DFT results

F-43m GaP host with boron incorporated at 3.12% of the gallium lattice positions (7.7×10²⁰ cm⁻³), periodic array of neutral dopants, at the undoped r2SCAN lattice, no spin-orbit coupling by LAK on r²SCAN geometries (remark: not checked against measurements) => number of free carriers per dopant atom in the host bands 0.00
InAlP2 (P-4m2) with 1.56% of the P sites occupied by Ge (3.4×10²⁰ cm⁻³), ordered alloy, periodic array of neutral dopants, at the undoped r2SCAN lattice, no spin-orbit coupling by LAK on r²SCAN geometries (remark: not checked against measurements; one dopant per cell can't show mixed charge states) => number of free carriers per dopant atom in the host bands 0.00
Ce-doped anatase TiO2 (I41/amd) with 1.56% of the Ti sites substituted (4.6×10²⁰ cm⁻³), periodic array of neutral dopants, at the undoped r2SCAN lattice, no spin-orbit coupling by r2SCAN (remark: not checked against measurements) => number of free carriers per dopant atom in the host bands 0.00
2H-MoSe2 (P63/mmc) substitutionally doped with tin to 6.7×10²⁰ cm⁻³ (4.17% of the molybdenum sites), bulk layered crystal, periodic array of neutral dopants, at the undoped r2SCAN+rVV10 lattice, no spin-orbit coupling by TASK on r²SCAN+rVV10 geometries (remark: not checked against measurements; one dopant per cell can't show mixed charge states) => number of free carriers per dopant atom in the host bands 0.00
F-43m GaSb host with oxygen incorporated at 1.56% of the antimony lattice positions (2.7×10²⁰ cm⁻³), periodic array of neutral dopants, at the undoped r2SCAN+rVV10 lattice, site symmetry 3m, no spin-orbit coupling by LAK on r²SCAN geometries (remark: not checked against measurements; another form is close in energy, and other methods may prefer it; one dopant per cell can't show mixed charge states) => number of free carriers per dopant atom in the host bands 0.00
InGaZnO4 (R3m) with B on 6.25% of the Ga sites (7.7×10²⁰ cm⁻³), crystal with Ga and Zn in separate layers, periodic array of neutral dopants, at the undoped r2SCAN lattice, site symmetry m, no spin-orbit coupling by TASK on r²SCAN geometries (remark: not checked against measurements) => number of free carriers per dopant atom in the host bands 0.00
SnO2 (P42/mnm) with Se on 3.12% of the O sites (1.7×10²¹ cm⁻³), periodic array of neutral dopants, at the undoped r2SCAN lattice, site symmetry m, no spin-orbit coupling by LAK on r²SCAN geometries (remark: not checked against measurements; another form is close in energy, and other methods may prefer it) => number of free carriers per dopant atom in the host bands 0.00
GaN (P63mc) at a doping level of 2.7×10²¹ cm⁻³ (6.25% substitution of Ga by Sc), periodic array of neutral dopants, at the undoped r2SCAN lattice, no spin-orbit coupling by r2SCAN (remark: not checked against measurements) => number of free carriers per dopant atom in the host bands 0.00
Zn-doped 3C-SiC (F-43m) with 6.25% of the C sites substituted (3.0×10²¹ cm⁻³), periodic array of neutral dopants, at the undoped r2SCAN lattice, no spin-orbit coupling by r2SCAN (remark: not checked against measurements; one dopant per cell can't show mixed charge states) => number of free carriers per dopant atom in the host bands 0.00
rutile-phase GeO2 (space group P42/mnm) with 2.08% of the Ge atoms replaced by Ti (7.5×10²⁰ cm⁻³), periodic array of neutral dopants, at the undoped r2SCAN lattice, no spin-orbit coupling by r2SCAN (remark: not checked against measurements) => number of free carriers per dopant atom in the host bands 0.00
rutile-phase GeO2 (space group P42/mnm) with 2.08% of the Ge atoms replaced by Mo (7.5×10²⁰ cm⁻³), periodic array of neutral dopants, at the undoped r2SCAN lattice, no spin-orbit coupling by r2SCAN (remark: not checked against measurements; one dopant per cell can't show mixed charge states) => number of free carriers per dopant atom in the host bands 0.00
Se-substituted 4H-SiC (P63mc, dopant concentration 7.6×10²⁰ cm⁻³, 1.56% of C positions), periodic array of neutral dopants, site beside 4 Si (hexagonal), at the undoped r2SCAN lattice, site symmetry m, no spin-orbit coupling by HSE06 on r²SCAN geometries (remark: not checked against measurements; another form is close in energy, and other methods may prefer it; one dopant per cell can't show mixed charge states) => number of free carriers per dopant atom in the host bands 0.00
F-43m phase of InP with Sc-for-In substitution at 6.25% of the In positions (doping level 1.2×10²¹ cm⁻³), periodic array of neutral dopants, at the undoped r2SCAN+rVV10 lattice, no spin-orbit coupling by LAK on r²SCAN geometries (remark: not checked against measurements) => number of free carriers per dopant atom in the host bands 0.00
MgZnO2 (Pmc21) with Ge on 3.12% of the Mg sites (6.6×10²⁰ cm⁻³), ordered alloy, periodic array of neutral dopants, at the undoped r2SCAN lattice, no spin-orbit coupling by LAK on r²SCAN geometries (remark: not checked against measurements; one dopant per cell can't show mixed charge states) => number of free carriers per dopant atom in the host bands 0.00
cubic BN (F-43m) containing 1.3×10²¹ cm⁻³ substitutional C on B sites (1.56% site fraction), periodic array of neutral dopants, at the undoped r2SCAN lattice, site symmetry 3m, no spin-orbit coupling by HSE06 on r²SCAN geometries (remark: not checked against measurements; one dopant per cell can't show mixed charge states) => number of free carriers per dopant atom in the host bands 0.00
Si3Ge (P-4m2) with C on 1.56% of the Ge sites (1.9×10²⁰ cm⁻³), ordered alloy, periodic array of neutral dopants, at the undoped r2SCAN lattice, no spin-orbit coupling by LAK on r²SCAN geometries (remark: not checked against measurements) => number of free carriers per dopant atom in the host bands 0.00
molybdenum-doped Zn2SnO4 (P4122) (Mo on 6.25% of Sn sites, 7.7 × 10²⁰ Mo atoms per cm³), periodic array of neutral dopants, at the undoped r2SCAN lattice, no spin-orbit coupling by TASK on r²SCAN geometries (remark: not checked against measurements; one dopant per cell can't show mixed charge states) => number of free carriers per dopant atom in the host bands 0.00
Zn2SnO4 (P4122) with Ge on 25% of the Sn sites (3.1×10²¹ cm⁻³), periodic array of neutral dopants, at the undoped r2SCAN lattice, no spin-orbit coupling by TASK on r²SCAN geometries (remark: not checked against measurements) => number of free carriers per dopant atom in the host bands 0.00
R3m phase of InGaZnO4 with sulfur impurities occupying 1.56% of the oxygen lattice sites (7.7×10²⁰ per cm³), crystal with Ga and Zn in separate layers, periodic array of neutral dopants, site beside 1 Ga and 3 Zn, at the undoped r2SCAN lattice, site symmetry 3m, no spin-orbit coupling by TASK on r²SCAN geometries (remark: not checked against measurements; another form is close in energy, and other methods may prefer it) => number of free carriers per dopant atom in the host bands 0.00
diamond (Fd-3m) with Ge on 3.12% of the C sites (5.5×10²¹ cm⁻³), periodic array of neutral dopants, at the undoped r2SCAN lattice, no spin-orbit coupling by TASK on r²SCAN geometries (remark: not checked against measurements) => number of free carriers per dopant atom in the host bands 0.00
2H-MoTe2 (P63/mmc) with N on 6.25% of the Te sites (1.6×10²¹ cm⁻³), bulk layered crystal, periodic array of neutral dopants, at the undoped r2SCAN+rVV10 lattice, no spin-orbit coupling by HSE06 on r²SCAN+rVV10 geometries (remark: not checked against measurements; one dopant per cell can't show mixed charge states) => number of free carriers per dopant atom in the host bands 0.00
β-Ga2O3 (C2/m) with As on 1.67% of the Ga sites (6.3×10²⁰ cm⁻³), periodic array of neutral dopants, site beside 6 O, at the undoped r2SCAN lattice, site symmetry m, no spin-orbit coupling by LAK on r²SCAN geometries (remark: not checked against measurements; another form is close in energy, and other methods may prefer it; one dopant per cell can't show mixed charge states) => number of free carriers per dopant atom in the host bands 0.00
α-Ga2O3 (R-3c) containing 2.6×10²¹ cm⁻³ substitutional Nb on Ga sites (6.25% site fraction), periodic array of neutral dopants, at the undoped r2SCAN lattice, no spin-orbit coupling by TASK on r²SCAN geometries (remark: not checked against measurements; one dopant per cell can't show mixed charge states) => number of free carriers per dopant atom in the host bands 0.00
substitutionally Hf-doped MgZnO2 (Pmc21, 12.5% of Zn sites, 2.6×10²¹ cm⁻³), ordered alloy, periodic array of neutral dopants, at the undoped r2SCAN lattice, no spin-orbit coupling by HSE06 on r²SCAN geometries (remark: not checked against measurements; the host is distorted throughout the cell; one dopant per cell can't show mixed charge states) => number of free carriers per dopant atom in the host bands 0.00